YCu4As2 [P42/mnm], (100) surface, 3.7 Å film; r²SCAN; mean nearest-neighbor separation: 2.416 Å; slab thickness d between the centres of the outermost atoms: 2.576 Å; minimum interatomic distance: 2.328 Å
Y$_{2}$Pd$_{2}$Ga [P4/mbm]; PBEsol; volume: 20.4 Å³/atom
CeOsSi$_{3}$ [I4mm], neutral Si vacancy (VSi) (5-fold site), relative to the pure elements, supercell of 25 atoms; PBEsol; defect formation enthalpy ΔH$_{f}$: 2.70 eV
InGa$_{2}$BAs$_{4}$(010) surface [Cm], film thickness 3.9 Å; HSE03; electron affinity (EA): 3.73 eV
Ba$_{2}$Cu$_{3}$AuP$_{8}$ [C2]; MACE-MPA-0 (machine-learned potential); formation energy from the elements: -0.34 eV atom⁻¹
Ti2Ga [I4/mmm], neutral Ga-on-Ti antisite, 27-atom cell; r²SCAN; electronic DOS in a window of about ±0.4 eV centered on the Fermi energy: 0.655 states/eV per atom
Au13Cu3 [Amm2], neutral Cu vacancy (next to 10 Au and 2 Cu), 32-atom cell, Cu-rich; PBEsol; defect formation enthalpy ΔH$_{f}$: 0.65 eV
VCo3 [Pm-3m]; HLE17; electronic DOS in a window of about ±0.4 eV centered on the Fermi energy: 1.022 states/eV per atom